First-principles data

## trigonal Tl2CO (P3m1)
DFT-LDA results
mean density of states in a window of roughly ±0.2 eV centred on E_F: 0.223 states/eV per atom
average Fermi velocity: 4.333 10⁵ m/s

## orthorhombic Eu-Cr-Mn-Bi compound Eu2CrMnBi4 (Imm2)
DFT (PBE) results
remark: doubtful
mean density of states in a window of roughly ±0.2 eV centred on E_F: 0.952 states/eV per atom
spin polarization ratio near the Fermi energy: 0.87 %

## tetragonal ordered Nb0.5Ta0.5 (P4/mmm)
AM05 results
mean density of states in a window of roughly ±0.2 eV centred on E_F: 1.151 states/eV per atom

## orthorhombic W-Pt compound WPt (Pmma)
revTPSS results
mean density of states in a window of roughly ±0.2 eV centred on E_F: 0.638 states/eV per atom
average Fermi velocity: 4.040 10⁵ m/s

## WNb3 (P4/mmm), on the lattice of WMo3
DFT (PBEsol) results
mean density of states in a window of roughly ±0.2 eV centred on E_F: 0.919 states/eV per atom
average Fermi velocity: 6.357 10⁵ m/s
G_H: 64.33 GPa
aggregate Young's modulus Y (VRH): 180.2 GPa
single-crystal elastic constant C11: 383.0 GPa
single-crystal elastic constant C12: 284.6 GPa

## monoclinic Ni3Sn2Sb2 (nickel tin antimonide) (C2/m), -2% biaxial strain in the (100) plane
optB88-vdW results
mean density of states in a window of roughly ±0.2 eV centred on E_F: 0.472 states/eV per atom
ΔE vs. the undeformed cell: 6.161 meV/atom
average of the two in-plane principal stresses (tension taken as positive): -2.602 GPa

## rhombohedral Nb3MoO6 (niobium molybdenum oxide) (R3)
SCAN results
mean density of states in a window of roughly ±0.2 eV centred on E_F: 0.641 states/eV per atom

## hcp Ru, +2.25% biaxial strain in the (0001) plane, other dimensions held
optB86b-vdW results
mean density of states in a window of roughly ±0.2 eV centred on E_F: 0.837 states/eV per atom
average Fermi velocity: 6.499 10⁵ m/s
ΔE vs. the undeformed cell: 30.89 meV/atom
average of the two in-plane principal stresses (tension taken as positive): 15.47 GPa

## β-NiMn
LDA+SOC results
mean density of states in a window of roughly ±0.2 eV centred on E_F: 0.864 states/eV per atom
average Fermi velocity: 2.756 10⁵ m/s
highest spin magnetic moment among all atomic sites: 3.308 μB

## Ga2SSe2 (P3m1), at 3 GPa
PBE+D3(BJ) results
mean density of states in a window of roughly ±0.2 eV centred on E_F: 0.265 states/eV per atom

## trigonal SnZn2SeTe2 (P3m1)
rev-vdW-DF2 results
mean density of states in a window of roughly ±0.2 eV centred on E_F: 0.161 states/eV per atom

## trigonal Sn-Al compound SnAl2 (P-3m1)
DFT (PBEsol) results
mean density of states in a window of roughly ±0.2 eV centred on E_F: 0.486 states/eV per atom
average Fermi velocity: 13.42 10⁵ m/s

## monoclinic Ru-Co-Ni-Pt compound Ru2Co4NiPt (P2/m), -1.5% biaxial strain in the (010) plane
DFT (PBE) results
mean density of states in a window of roughly ±0.2 eV centred on E_F: 1.463 states/eV per atom
spin polarization ratio near the Fermi energy: -17.54 %
highest spin magnetic moment among all atomic sites: 1.708 μB
ΔE vs. the undeformed cell: 6.906 meV/atom
average of the two in-plane principal stresses (tension taken as positive): -5.985 GPa

## monoclinic Nb-W compound Nb3W4 (Cm), +4.5% shear strain between [010] and [001]
DFT (PBE) results
remark: doubtful: the differences between the cells may be largely numerical noise or rounding
mean density of states in a window of roughly ±0.2 eV centred on E_F: 0.554 states/eV per atom

## hexagonal TaMoN2 (tantalum molybdenum nitride) (P-6m2)
DFT (PBE) results
mean density of states in a window of roughly ±0.2 eV centred on E_F: 0.409 states/eV per atom

## PdFe2Co (P-6m2), on the lattice of MnFe2Co
DFT (PBE) results
remark: doubtful
mean density of states in a window of roughly ±0.2 eV centred on E_F: 1.554 states/eV per atom
spin polarization ratio near the Fermi energy: 29.03 %

## GePbCSn (P3m1)
DFT (PBEsol) results
mean density of states in a window of roughly ±0.2 eV centred on E_F: 0.311 states/eV per atom

## GaAlO3 (Pm-3m)
LAK results
mean density of states in a window of roughly ±0.2 eV centred on E_F: 0.379 states/eV per atom

## full-Heusler Co2FeAl
DFT (PBE) results
remark: doubtful
mean density of states in a window of roughly ±0.2 eV centred on E_F: 0.254 states/eV per atom
spin polarization ratio near the Fermi energy: 68.59 %

## orthorhombic Ni-Ru compound NiRu2 (Immm)
DFT (PBEsol) results
mean density of states in a window of roughly ±0.2 eV centred on E_F: 0.961 states/eV per atom
average Fermi velocity: 3.808 10⁵ m/s

## NbMo (Cmmm), +3% biaxial strain in the (100) plane, other dimensions held
SCAN results
mean density of states in a window of roughly ±0.2 eV centred on E_F: 0.678 states/eV per atom
average Fermi velocity: 6.985 10⁵ m/s
ΔE vs. the undeformed cell: 44.94 meV/atom
average of the two in-plane principal stresses (tension taken as positive): 13.68 GPa

## MoSbI (P-6m2)
rev-vdW-DF2 results
mean density of states in a window of roughly ±0.2 eV centred on E_F: 1.083 states/eV per atom

## cubic NaEuHfWO6 (F-43m)
DFT (PBEsol) results
remark: doubtful
mean density of states in a window of roughly ±0.2 eV centred on E_F: 0.304 states/eV per atom
spin polarization ratio near the Fermi energy: 30.19 %

## cubic Li-Mg-Pd-Hg compound LiMgPdHg (F-43m)
DFT (PBEsol) results
mean density of states in a window of roughly ±0.2 eV centred on E_F: 0.346 states/eV per atom
average Fermi velocity: 9.712 10⁵ m/s

## cubic Li-Pt-Al compound LiPtAl2 (Fm-3m)
WC results
mean density of states in a window of roughly ±0.2 eV centred on E_F: 0.240 states/eV per atom
average Fermi velocity: 10.04 10⁵ m/s

## trigonal MnNbAs2 (manganese niobium arsenide) (P-3m1), +2% biaxial strain in the (0001) plane
DFT-LDA results
mean density of states in a window of roughly ±0.2 eV centred on E_F: 0.719 states/eV per atom
average Fermi velocity: 2.965 10⁵ m/s
spin polarization ratio near the Fermi energy: -23.43 %
highest spin magnetic moment among all atomic sites: 2.171 μB

## tetragonal TaWC2 (tantalum tungsten carbide) (P4/mmm), -0.75% biaxial strain in the (001) plane
DFT (PBE) results
mean density of states in a window of roughly ±0.2 eV centred on E_F: 0.393 states/eV per atom
average Fermi velocity: 8.397 10⁵ m/s

## TiCuAl2 (P4/mmm), on the lattice of CoCuAl2
DFT-LDA results
mean density of states in a window of roughly ±0.2 eV centred on E_F: 0.403 states/eV per atom
average Fermi velocity: 5.170 10⁵ m/s

## cubic SbO2 (Fm-3m)
MS2 results
mean density of states in a window of roughly ±0.2 eV centred on E_F: 0.463 states/eV per atom
average Fermi velocity: 3.909 10⁵ m/s

## hexagonal BiSe (bismuth selenide) (P63/mmc)
r2SCAN+D3(BJ) results
mean density of states in a window of roughly ±0.2 eV centred on E_F: 0.500 states/eV per atom
average Fermi velocity: 8.320 10⁵ m/s

## cubic Li-Zn compound Li3Zn (Fm-3m)
DFT (PBEsol) results
mean density of states in a window of roughly ±0.2 eV centred on E_F: 0.457 states/eV per atom
average Fermi velocity: 7.420 10⁵ m/s
G_H: 9.33 GPa
aggregate Young's modulus Y (VRH): 24.93 GPa
single-crystal elastic constant C11: 28.21 GPa
single-crystal elastic constant C12: 23.93 GPa

## tetragonal ZrVCN (P4/mmm), on the lattice of ZrNbCN
DFT (PBEsol) results
mean density of states in a window of roughly ±0.2 eV centred on E_F: 0.612 states/eV per atom
average Fermi velocity: 3.947 10⁵ m/s
spin polarization ratio near the Fermi energy: 20.65 %
G_H: 144.1 GPa
aggregate Young's modulus Y (VRH): 342.2 GPa
single-crystal elastic constant C11: 404.4 GPa